Calculated properties

TiCl$_{4}$ on N/Ti-terminated TiN(100) | optB88-vdW//rev-vdW-DF2 (remark: the same calculation in rev-vdW-DF2 missed its lab check) | adsorption energy (negative if bound): -4.00 eV | formation energy (against Ti(s), HCl(g) and H2(g)): -9.06 eV
polar orthorhombic (Pca21) Hf0.25Zr0.75O2 with Ba on 6.25% of the cation sites and compensating vacancies on 3.12% of the O sites, stress-free, one quasi-random Zr23Hf7Ba2O62 cell | DFT-LDA (remark: not checked against measurements) | lattice constant a: 5.248 Å | lattice constant b: 5.001 Å | lattice constant c: 5.080 Å
dissociation of an isolated CF$_{3}$CHF molecule into CF$_{3}$CF and H⁻ upon capture of a free electron, parent molecule: 1,2,2,2-tetrafluoroethyl radical | CCSD(T)//ωB97X-D3(BJ) (remark: not checked against measurements) | thermochemical threshold energy at 0 K: 3.33 eV
clean InP(110), reaction Al(CH3)3(g) → Al(CH3)2* + CH3* (dissociative adsorption; Al(CH3)2 goes to the P atom and CH3 to the In atom) at two bonded surface atoms (bare In and bare P), 1.47 nm² cell | RPBE//r²SCAN+rVV10 (remark: not checked against measurements) | adsorption energy before reaction (negative if bound): -0.21 eV | reaction energy (from the separated reactants to the product): -0.08 eV
zinc-blende gallium phosphide, Sb$_\text{Ga}$ center | HSE06 hybrid DFT | zero phonon line (electron capture at charge +2): 1.22 eV | relaxation energy (electron capture at charge +2): 0.32 eV | mean phonon energy (electron capture at charge +2): 37 meV | lower bound on the Huang Rhys factor (electron capture at charge +2): 8.6 | classical barrier to nonradiative capture (electron capture at charge +2): 0.63 eV | emission peak if radiative (electron capture at charge +2): 0.90 eV
amorphous In-Ga-Zn oxide (In:Ga:Zn = 3:1:1), O atom (bonded to 1 In, 2 Ga and 1 Zn; 3.40 Å from the defect) at an O vacancy holding one H (charge +1; as H on metal; the missing O was bonded to 2 In and 1 Zn; nearest metals In at 1.8 Å, Zn at 1.9 Å, In at 2.1 Å, In at 3.3 Å and Zn at 3.4 Å) | LAK on r²SCAN geometries (remark: such values missed their lab check; a learned potential made the glass; includes a lasting rearrangement of the glass) | quadrupole coupling C_Q of ¹⁷O: -2.09 MHz
shorted ZrO$_{2}$-based FeCAP (Pca21 phase, (111) orientation) with CoSi$_{2}$(111) electrodes terminated by silicon, 6 cation layers thick, fluorite-type CoSi$_{2}$ strained to match the film, abrupt interfaces, single domain, polarization relative to cubic fluorite | PBEsol with a finer k-mesh on r²SCAN+rVV10 geometries (remark: the same calculation in r2SCAN+rVV10 missed its lab check; includes any change in the interface's bonding) | change in the electron barrier on polarization switching (pointing away from the electrode minus toward it): -0.10 eV
reaction AlH(OH)(g) → AlH(g) + OH(g) | ωB97M-V//ωB97X-D3(BJ) (remark: not checked against measurements) | bond dissociation energy at 0 K: 3.87 eV
monoclinic HfO2 in P21/c, Sn on Hf's site next to a vacancy of O, charge -1, spin 1/2, on the O site with 3 Hf at a mean 2.08 Å, about C1 symmetry, nucleus: O with 3 Hf at 2.07 to 2.18 Å, 2.53 Å from the atom with the most spin | HSE06 hybrid DFT | principal ¹⁷O hyperfine value (smallest in size): -27.8 MHz | principal ¹⁷O hyperfine value (middle in size): -28.1 MHz | principal ¹⁷O hyperfine value (largest in size): -36.1 MHz | core-polarization part of the isotropic ¹⁷O hyperfine coupling: 1.46 MHz
F at the bcc Mo Σ5(001) twist boundary, solute in interstitial positions, 1.01 per nm² of boundary area | LAK + Landauer transport (remark: the same calculation in r2SCAN missed its lab check on pure metals' clean boundaries; may not be converged) | specific resistance added to the clean boundary's: 0.1 fΩ m² | specific resistance: 1.29 fΩ m² | mean electron reflection probability: 60.7 % | Landauer conductance per area: 0.4701 ×10¹⁵ S/m²
extra O atom at an interstitial site near the amorphous HfO$_{2}$/amorphous SiO$_{2}$ interface, 1.8 Å into the amorphous HfO2 from interface 2, bonded to 4 Hf at charge +2, bonded to 2 Hf + 1 Si at charge -2 | HSE06 hybrid DFT (remark: one site in one model; a metastable level; includes a wider rearrangement of the stack; the defect moves or rebonds away from this site; not converged with the cell's size; this method missed its lab check; includes rebonding) | mass-weighted displacement ΔQ between the charge states (+2/+1): 5.1 amu^½ Å
breakdown of CH$_{3}$C(C)CHC(C)CH$_{3}$* into CH$_{3}$C(C)CH* and CH$_{3}$CC* on an Ru(0001) surface carrying a preadsorbed O layer of 9.8 atoms per nm², 1.02 nm² of surface per periodic cell | r²SCAN+rVV10//rev-vdW-DF2 (remark: the same calculation in rev-vdW-DF2 missed its lab check on clean surfaces' barriers; the barrier may be too high, as the path starts above the reactants' lowest state) | activation barrier from the adsorbed reactant: 2.53 eV | reverse activation barrier from the separately adsorbed products: 1.55 eV | energy of the transition state less that on the clean surface, both relative to the gas: 2.52 eV